Simulation summary

Within DFT (r2SCAN), NbScN2 (R3m) is found to have an energy of formation of -1.8 eV per atom. Within r2SCAN+rVV10, ZrYSb (I4/mmm) is found to have an energy of formation of -1.0 eV per atom.